Simulation summary

low-density a-InGaZnO4 model with ρ = 5.53 g·cm⁻³, In atom (neighbours O at 2.05, 2.08 and 2.11 Å; H at 2.17 Å; nearest metal Zn at 2.68 Å; 1.96 Å from the defect) with the most spin in its sphere at an O vacancy holding one H (charge 0; as H on metal; the missing O was bonded to 2 In, 1 Ga and 1 Zn; nearest metals Ga at 1.8 Å, In at 2.0 Å, In at 2.5 Å, Zn at 2.6 Å and In at 3.2 Å); HSE06 on r2SCAN geometries (remark: not checked against measurements; a learned potential made the glass; this method's Ga and In couplings were 30 to 70% too small in two measured radicals; the isotropic part lacks core polarization; this form is never the stable one in HSE06); ¹¹⁵In hyperfine tensor average (Axx + Ayy + Azz)/3 4448 MHz; smallest-magnitude eigenvalue of the In-115 hyperfine matrix 4342 MHz; principal value of A(¹¹⁵In) with the second-largest magnitude 4347 MHz; strongest principal hyperfine coupling to the indium-115 nucleus 4656 MHz
non-crystalline In-Zn oxide of metal composition In:Zn = 5:1, In atom (neighbours O at 2.10, 2.12, 2.13, 2.14 and 2.37 Å; nearest metal In at 3.11 Å; 2.0 Å from the defect) with the most spin in its sphere at an O vacancy with one H 3.6 Å away (charge 0; as H on metal; the missing O was bonded to 4 In; the metals nearest to the vacant site are In at 2.0 Å, In at 2.2 Å, In at 2.4 Å, In at 2.5 Å and In at 3.5 Å); LAK on r2SCAN geometries (remark: not checked against measurements; a learned potential made the glass; it may ionize in a larger cell; the isotropic part lacks core polarization; this form is never the stable one in HSE06); ¹¹⁵In hyperfine tensor average (Axx + Ayy + Azz)/3 1433 MHz; smallest-magnitude eigenvalue of the In-115 hyperfine matrix 1377 MHz; principal value of A(¹¹⁵In) with the second-largest magnitude 1380 MHz; strongest principal hyperfine coupling to the indium-115 nucleus 1542 MHz